Simulation summary

According to PBEsol ΔSCF on HSE06 geometries, a Si atom (bonded to 3 O at 1.61 to 1.63 Å and 1 S at 2.12 Å; bonded to the added S; 3.2 Å into the amorphous SiO2 from the interface) at a Si dangling bond (backed by three O) with added SH (charge 0; 3.3 Å into the amorphous SiO2 from the interface) in a stack of Si(001)–SiO2 interface (remark: atoms' shifts narrowly missed their lab check; one small model of the interface; the frozen core made Si's shifts 12% too large in test molecules; includes this model's interface dipole) has a core-level Si 2p binding-energy shift (relative to the mean line inside the Si without the defect) of 3.47 eV, an initial-state part of the Si 2p shift (relative to the mean line inside the Si without the defect) of 1.58 eV and a final-state (screening) part of the Si 2p shift (relative to the mean line inside the Si without the defect) of 1.89 eV. At the r2SCAN+rVV10 level, the etch step (*Si)(*SiH)2SiH + H2(g) → (*Si)(*SiH)SiH2 + *SiH2 (H2 breaking the Si-Si chain bond) on H-terminated Si(110) (one H per surface Si atom) (supercell cross-section 1.25 nm²) shows a change in the cell's outward dipole (at the transition state, from the surface before the step) of 0.00 e Å and a change in the cell's outward dipole (with the products adsorbed, from the surface before the step) of -0.01 e Å. According to PBE0-D3(BJ), the gas-phase reaction HfMe4 + H2O → HfMe3(OH) + CH4 (remark: not checked against measurements) has a reaction enthalpy at 298 K of -181.8 kJ/mol and a reaction entropy at 298 K and 1 bar of 5 J/(mol K). According to r²SCAN, an In atom (bonded to 6 O; 4.00 Å from the defect) at interstitial H (charge -1; as a hydroxyl; nearest metals Ga at 2.4 Å, In at 2.5 Å, Zn at 2.6 Å, In at 2.7 Å and Zn at 2.7 Å) in InGaZnO4 (amorphous, quench rate = 270 K/ps) (remark: not checked against measurements; a learned potential made the glass; it may ionize in a larger cell; metals trap two of the electrons, and in HSE06 such forms are almost never as stable as charge +1; includes a lasting rearrangement of the glass; without the cell's charged background, about 0.2 eV higher per unit of positive charge; with the core hole its sign may differ) has an initial-state In 1s binding-energy shift (relative to its element's mean in the defect-free film) of -0.50 eV and an initial-state In 1s binding-energy shift (relative to the same atom without the defect) of 0.07 eV. At the PBE0-D3(BJ)//ωB97X-D3(BJ) level, the gas-phase dissociative ionization e⁻ + WO2 → WO⁺ + O + 2 e⁻ (remark: not checked against measurements) shows a thermochemical threshold energy at 0 K of 14.49 eV. According to rev-vdW-DF2 with HSE06 band edges, the K interstitial in indium arsenide (each chemical potential set to the energy per atom of the pure element) (remark: a lower state may be missing; not checked against measurements) has a formation energy with Fermi level in mid gap of 0.54 eV and a most stable charge with Fermi level in mid gap of 1 e. According to r²SCAN, the O interstitial adjacent to a B dopant on a C site in 4H-silicon carbide [P6_3mc] (4H polytype, charge +1, Cs symmetry, atom: the defect's O, with 1 B and 2 Si as neighbours) has a single-atom (Einstein) wavenumber (stiffest axis, with all other atoms held) of 834 cm-1, a single-atom (Einstein) wavenumber (middle axis, with all other atoms held) of 629 cm-1 and a single-atom (Einstein) wavenumber (softest axis, with all other atoms held) of 305 cm-1. At the r2SCAN+rVV10 level, wurtzite AlN co-doped with Ca (4.17% of cation sites) and Si (4.17% of cation sites) (relaxed lattice parameters and positions (zero stress), one Al44Ca2Si2N48 SQS, no configurational averaging) shows an effective coordination number of N of 3.8 and a mean bond length of N of 1.887 Å. According to harmonic transition-state theory on RPBE//rev-vdW-DF2, the reaction SiCl3CH3* → CH3* + SiCl3* on Ni/Si-terminated NiSi(111) (remark: only an estimate, as no saddle converged) has a log10 of the backward rate constant in s⁻¹ (300 °C, per site at unit coverages) of -10.0 and a log10 of the reaction probability per collision from the gas (300 °C) of -20.4. At the harmonic transition-state theory on optB88-vdW//rev-vdW-DF2 level, the reaction CH3CH2OH* + F* → CH3CH2O* + HF* on Rh(111) (remark: the same calculation in rev-vdW-DF2 missed its lab check on barriers; a lower minimum lies just before the saddle) shows a log10 of the forward rate constant in s⁻¹ (200 °C, per site at unit coverages) of 12.9, a log10 of the forward rate constant in s⁻¹ (300 °C, per site at unit coverages) of 13.0 and a log10 of the forward rate constant in s⁻¹ (400 °C, per site at unit coverages) of 13.0. According to harmonic transition-state theory on optB88-vdW//rev-vdW-DF2, splitting of chemisorbed Ti(C2H5)(CH3)Cl2 into adsorbed Ti(C2H4)(CH3)Cl2 and a hydrogen adatom on Al-terminated Al3Ti(110) (remark: the same calculation in rev-vdW-DF2 missed its lab check on barriers; further bonds break past the saddle) has a log10 of the forward rate constant in s⁻¹ (200 °C) of 2.8, a log10 of the forward rate constant in s⁻¹ (300 °C) of 4.6, a log10 of the forward rate constant in s⁻¹ (400 °C) of 5.9 and a log10 of the backward rate constant in s⁻¹ (300 °C, per site at unit coverages) of 7.0. At the r2SCAN+rVV10 level, the band of the scissor of NH2 bonded to Si (mixed with the antisymmetric deformation of CH3 bonded to N; one mode per cell) at the reacting site after the step N-H* + SiMe2(NMe2)2 → N-SiMe2(NMe2)* + HNMe2 on β-Si3N4(0001) with surface densities of 6.0 nm⁻² for NH2 and 6.0 nm⁻² for NH (supercell cross-section 1.5 nm²) (remark: not checked against measurements; the product may have lower forms) shows an infrared intensity (per cell, field normal to the surface) of 6.3 km/mol.